- LiDySe$_{2}$ (R-3m): DFT (PBEsol) density of states within about 0.2 eV of the Fermi level 1.532 states/eV per atom, mean Fermi velocity 0.482 10⁵ m/s, spin polarisation near the Fermi level -98.06 %, largest spin moment on one atom 4.799 μB
- YMn4Si2 (Cmmm), (100) surface, 9.6 Å film: DFT (PBEsol) density of states within about 0.2 eV of the Fermi level 0.905 states/eV per atom